DFT results

Mg2AuAlTe4 (space group I-42m); GW (G0W0@r2SCAN); calculated minimum direct energy gap 2.353 eV